First-principles data

crystal & case & theory & density of electronic states g(E) within roughly 0.2 eV on either side of the Fermi level [states/eV per atom] \\
\hline
Nb$_2$SSe$_3$ & atomically thin sheet, in the Re$_2$SSe$_3$ lattice & DFT (LDA) & 0.969 \\